Computed values

WTi3Si2Ge2 (Pm) by MACE-MPA-0 (machine-learned potential) (remark: doubtful: it relaxed to a cell whose proportions differ from the given one's by over 8%) => volume 16 Å³ per atom
bismuth gallium oxide BiGaO3 (R-3c) by r²SCAN+D3(BJ) => hole mass (harmonic mean over directions) 1.020 m_e
ordered Mg0.375Zn0.625O (Pm), -1% uniaxial deformation along [001] by DFT (LDA) => computed band gap 1.6 eV
BrF3 (Cmc2_1), under biaxial strain of +1% in the (001) plane by vdW-DF-C09 (remark: doubtful: it relaxed to a cell whose proportions differ from the given one's by over 8%) => hole mass (harmonic mean over directions) 1.643 m_e, energy relative to the unstrained cell 0.215 meV/atom, mean in-plane stress, positive in tension 0.206 GPa
zirconium tin sulfide ZrSnS4 (P-3m1) by DFT (PBE) => computed band gap 0.7 eV
delafossite AgAlO2 (R-3m) by DFT (PBE) => bulk modulus 151 GPa
ordered CdS0.5Se0.5 (C2) by DFT (PBEsol) => volume 26 Å³ per atom
CsPbFBr2 (P4/mmm), -2.25% uniaxial strain along [110], other dimensions held by PBE0@PBE => computed smallest direct gap 2.872 eV
magnesium scandium gallium oxide Mg2ScGa3O8 (Cm), under biaxial strain of -0.75% in the (001) plane by DFT (PBE) => lattice constant a 16.92 Å, lattice constant b 3.261 Å, lattice constant c 5.744 Å, density 4.538 g/cm³, mean distance to the nearest neighbour 1.966 Å, shortest distance from Ga to its first shell of neighbours 1.891 Å
In2AlN2As (P3m1) by PBE+D3 => density of states within about 0.2 eV of the Fermi level 0.272 states/eV per atom
Hg5S4Te (I-4m2), +1% biaxial strain in the (100) plane by DFT (PBEsol) => volume 27 Å³ per atom
Au-Cd-Sn compound AuCdSn2 (P-3m1) by PET-OMat-S (machine-learned potential) => shear modulus (Hill average) 9.98 GPa, Young's modulus (Hill average) 27.73 GPa, elastic constant C11 57.92 GPa, elastic constant C12 37.43 GPa, elastic constant C13 27.55 GPa, elastic constant C33 73.78 GPa
NbZrCN (P4/mmm), at p = 16 GPa by DFT (PBEsol) => density of states at the Fermi level 0.329 states/eV per atom, mean Fermi velocity 8.287 10⁵ m/s
Ge2Sc2O5 (P-3m1) by rev-vdW-DF2 => mean electron effective mass 0.63 electron masses
SiGe (P-3m1), +4.5% biaxial strain in the (0001) plane by PET-OMAD-S (machine-learned potential) => energy relative to the unstrained cell 42.91 meV/atom, mean in-plane stress, positive in tension 6.645 GPa
RuCoNiSi6 (Imm2), -1% biaxial strain in the (001) plane by DFT (PBE) => longest distance from Si to its first shell of neighbours 2.846 Å, strain normal to the (001) plane 1.052 %